Task: estimate the r²SCAN result for Pd5SnBi (space group P4/mmm).
Answer: Fermi-level density of states 0.40 per eV per atom

Task: estimate the r²SCAN+rVV10 result for platinum ditelluride (space group P63mc).
Answer: Fermi-level density of states 0.31 per eV per atom

Q: What does r²SCAN give for Ca2Cu3Ga4Al (space group P-4m2)?
A: The Fermi-level density of states is 0.37 per eV per atom.

Task: estimate the r²SCAN result for Sc3PdGaAl2Ge2 (space group Amm2).
Answer: Fermi-level density of states 0.40 per eV per atom

Task: estimate the r²SCAN+rVV10 result for BaGa2As (space group Cm).
Answer: Fermi-level density of states 0.071 per eV per atom

Task: estimate the r²SCAN result for Sc4Ir2Ag (space group R-3m).
Answer: Fermi-level density of states 0.59 per eV per atom

Task: estimate the r²SCAN+rVV10 result for Sr5Ag2N (space group Fmmm).
Answer: Fermi-level density of states 0.68 per eV per atom

Task: estimate the r²SCAN result for BaCaPd (space group P21/m).
Answer: Fermi-level density of states 0.44 per eV per atom